Within B2GP-PLYP-D3(BJ)//ωB97X-D3(BJ), the gas-phase ion-pair formation e⁻ + C2F5CN → CF2CF2CN⁺ + F⁻ + e⁻ (parent molecule: pentafluoropropionitrile) (remark: not checked against measurements) is found to have a thermochemical threshold energy at 0 K of 11.29 eV.
the polar dissociation of an isolated RuCl2(NH2) molecule to RuCl2⁻ and NH2⁺ by electron impact was studied in B2GP-PLYP-D3(BJ)//ωB97X-D3(BJ) (remark: not checked against measurements), where its thermochemical threshold energy at 0 K equals 10.72 eV.
Within ωB97M-V//ωB97X-D3(BJ), free-electron attachment to gas-phase C(OH) producing the atomic carbon anion and neutral OH (remark: not checked against measurements) is found to have a thermochemical threshold energy at 0 K of 4.26 eV.
the gas-phase dissociative ionization e⁻ + Zr(iPr)(OMe)3 → Zr(iPr)(OMe)2 + OCH3⁺ (rearranged) + 2 e⁻ was studied in ωB97M-V//ωB97X-D3(BJ) (remark: not checked against measurements), where its thermochemical threshold energy at 0 K equals 12.21 eV.
the gas-phase ion-pair formation e⁻ + HfCl2(NMe2)2 → HfCl(NMe2)2⁺ + Cl⁻ + e⁻ was studied in B2GP-PLYP-D3(BJ)//ωB97X-D3(BJ) (remark: not checked against measurements), where its thermochemical threshold energy at 0 K equals 7.93 eV.
Within B2GP-PLYP-D3(BJ)//ωB97X-D3(BJ), dissociative electron attachment to gas-phase AsH2(NCO) yielding H⁻ and AsH(NCO) (remark: not checked against measurements) is found to have a thermochemical threshold energy at 0 K of 2.33 eV.
the gas-phase dissociative electron attachment e⁻ + GaCpCl2 → GaCpCl⁻ (rearranged) + Cl was studied in ωB97M-V//ωB97X-D3(BJ) (remark: not checked against measurements), where its thermochemical threshold energy at 0 K equals 1.19 eV.
the O-loss channel forming Sb(OH)⁻ in DEA to gaseous SbO(OH) was studied in CCSD(T)//ωB97X-D3(BJ) (remark: not checked against measurements), where its thermochemical threshold energy at 0 K equals 3.81 eV.
Within PBE0-D3(BJ)//ωB97X-D3(BJ), the gas-phase dissociative electron attachment e⁻ + RuH2F2 → RuHF2 + H⁻ (remark: not checked against measurements) is found to have a thermochemical threshold energy at 0 K of 1.73 eV.
Within B2GP-PLYP-D3(BJ)//ωB97X-D3(BJ), the gas-phase dissociative electron attachment e⁻ + WOCl3 → WOCl2 + Cl⁻ (remark: not checked against measurements; a ground state's spin is unsure) is found to have a thermochemical threshold energy at 0 K of 0.37 eV.
Within r²SCAN-D4//ωB97X-D3(BJ), dissociative electron attachment to gas-phase RuClBr3 yielding Cl⁻ and RuBr3 (remark: not checked against measurements) is found to have a thermochemical threshold energy at 0 K of -0.87 eV.
the O-loss channel forming SiHBr⁻ in DEA to gaseous Si(O)HBr was studied in B2GP-PLYP-D3(BJ)//ωB97X-D3(BJ) (remark: not checked against measurements), where its thermochemical threshold energy at 0 K equals 4.76 eV.